With r²SCAN+U+rVV10, we obtain for Fe2OF4·4H2O [C2/m] a ΔE vs. competing phases of 26 meV atom⁻¹.
With HSE06, we obtain for CrCuSrF7 [C2/c] a calculated lowest direct bandgap of 4.38 eV.
Calculations on Mn3O5 [P-1] with r2SCAN yield a highest magnetic moment on any atom of 3.85 Bohr magnetons, a magnetisation μ_0M of 0.14 T and a lowest energy among non-FM spin configurations, referenced to FM of -56 meV per magnetic atom.
Calculations on PrSCl [P21/c] with PBE (remark: 4f levels left out) yield a calculated band-gap energy of 2.8 eV.
Calculations on Nd2AgCsTe4 [Cmcm] with PBE (remark: 4f moments left out) yield a total magnetic moment per atom of 0.0 μ_B/atom.
Calculations on GaNaK2As2 [Ibam] with r²SCAN+rVV10 yield a calculated band-gap energy of 1.4 eV.
With PBE, we obtain for In3ScY2 [P4/mmm] a formation energy from the elements of -0.5 eV per atom.
Calculations on MgIr [Pm-3m] with PBE yield a calculated density of 11.86 g/cc, a cohesive energy per atom of 4.65 eV per atom and an electronic density of states at the Fermi level N(E_F) of 0.89 per eV per atom.
Calculations on V2CaO4 [P21/c] with r²SCAN+U yield a total magnetic moment per atom of 0.0 μ_B/atom.
Calculations on CaLuCuTe3 [R3m] with HSE06 yield a calculated lowest direct bandgap of 2.31 eV.
With r2SCAN, we obtain for Ni7Li2 [P-31m] a lowest energy among non-FM spin configurations, referenced to FM of 26 meV per magnetic atom.
Measurements on Co9S8 (Fm-3m) find a formation enthalpy of -192 kcal/mol (298 K). Calculations on cobalt pentlandite (Co9S8) (nonmagnetic calculation) with r²SCAN+rVV10 yield a formation energy from the elements of -0.4 eV per atom.
Calculations on TcFeK2S4 [P4222] with r²SCAN+rVV10 (remark: the magnetic order is undecided) yield a highest magnetic moment on any atom of 2.78 Bohr magnetons, a magnetisation μ_0M of 0.06 T, an abs((N_↑ − N_↓)/(N_↑ + N_↓)) at E_F of 100 % and a lowest energy among non-FM spin configurations, referenced to FM of -69.1 meV per magnetic atom.
Calculations on SrZrB2O6 [R-3] with PBE yield a calculated density of 3.92 g/cc, a ΔE vs. competing phases of -8 meV atom⁻¹ and a cohesive energy per atom of 6.84 eV per atom.
With r2SCAN, we obtain for Pd4La3Ge4 [Immm] a calculated density of 7.99 g/cc, a ΔE vs. competing phases of -2 meV atom⁻¹, a cohesive energy per atom of 4.94 eV per atom and an electronic density of states at the Fermi level N(E_F) of 0.64 per eV per atom.
With r2SCAN, we obtain for Sr2CuO2(OH)2 [C2/m] a formation energy from the elements of -1.9 eV per atom.
With r²SCAN+U, we obtain for CrAl3Fe4O12 [R3] a calculated density of 4.82 g/cc and a ΔE vs. competing phases of 25 meV atom⁻¹.
Calculations on PdCsF3 [P63/mmc] with r2SCAN yield a total magnetic moment per atom of 0.1 μ_B/atom.
Calculations on Lu3RbO4F2 [P-3m1] with r2SCAN yield a total magnetic moment per atom of 0.0 μ_B/atom.
With r2SCAN, we obtain for YFe2H3 [R-3m] a calculated density of 5.60 g/cc, a ΔE vs. competing phases of 259 meV atom⁻¹, a cohesive energy per atom of 3.63 eV per atom and an electronic density of states at the Fermi level N(E_F) of 0.26 per eV per atom.
With PBE, we obtain for BaEuMg2Ag2 [Pmn21] a total magnetic moment per atom of 0.0 μ_B/atom.
With r²SCAN+U, we obtain for NbFePb2O6 [Amm2] a total magnetic moment per atom of 0.0 μ_B/atom.
Calculations on UBaN3 [Pm-3m] with PBE yield a calculated band-gap energy of 0.0 eV.
With r²SCAN+rVV10, we obtain for TlCdZr4 [I41/amd] a total magnetic moment per atom of 0.0 μ_B/atom.